DFT results

## VAlBi (P3112)
TPSS results
net moment: 0.30 μB per atom

## orthorhombic Fe2CoPt3Ni2 (Fmm2)
PBE results
net moment: 1.20 μB per atom

## Sr2LaRuO6 (R-3)
r2SCAN results
net moment: 0.30 μB per atom

## pyrochroite H2MnO2
rev-vdW-DF2 results
remark: not the ground state
net moment: 1.00 μB per atom

## CrTaO4 (Cmmm)
PBE results
net moment: 0.50 μB per atom

## tetragonal Fe2CoAl (P4/mmm), (110) face, 7.7 Å film
PBEsol results
net moment: 1.49 μB per atom

## cubic Be3Mn (Pm-3m), (111) face, 5.6 Å film
PBEsol results
net moment: 0.17 μB per atom

## NbN, (11-20) surface slab, about 7 Å thick, with V for the outermost Nb
PBEsol results
net moment: 0.31 μB per atom

## L10 NiPt (P4/mmm), (101) surface, 8.7 Å film
PBE results
net moment: 0.55 μB per atom

## bcc Fe (Im-3m), (001) face, 21.2 Å film
r²SCAN+rVV10 results
net moment: 2.69 μB per atom

## orthorhombic Co2PtAl (Pmmm), (110) face, 8.5 Å film
PBEsol results
net moment: 0.72 μB per atom

## trigonal TiSiCSn (P3m1)
PBE results
net moment: 0.30 μB per atom

## orthorhombic CoPtB (Fmmm)
PBEsol results
net moment: 0.34 μB per atom

## tetragonal VCoCu (I4mm)
LDA results
net moment: 0.00 μB per atom

## TiO2, (001) film, about 9 Å thick, with Se for the outermost O
LDA results
net moment: 0.09 μB per atom

## CrP, (100) surface slab, about 8 Å thick, with Sb for the outermost P
PBE results
net moment: 0.12 μB per atom

## α-TiCl3 (R-3), sheet, 2 layers
LDA results
net moment: 0.25 μB per atom

## tetrataenite (NiFe), (110) face, 10.7 Å film
PBE results
net moment: 1.70 μB per atom

## CsCl-type NiMn, (110) face, 4.1 Å film
WC results
net moment: 2.25 μB per atom

## MnSb, (10-10) surface slab, about 10 Å thick, with P for the outermost Sb
LDA results
net moment: 1.47 μB per atom

## cubic TiCo (Pm-3m), (110) face, 10.4 Å film
r2SCAN results
remark: doubtful
net moment: 0.22 μB per atom

## hcp Ni
PBE results
remark: doubtful
net moment: 0.61 μB per atom
experimental value: Ni (Fm-3m): saturation moment per atom = 0.62 μB (0 K)

## tetragonal TiAu2 (I4/mmm), (110) face, 4.8 Å film
LDA results
net moment: 0.00 μB per atom

## FeCoNi (P3m1), (11-20) surface, 4.9 Å film
LDA results
net moment: 1.68 μB per atom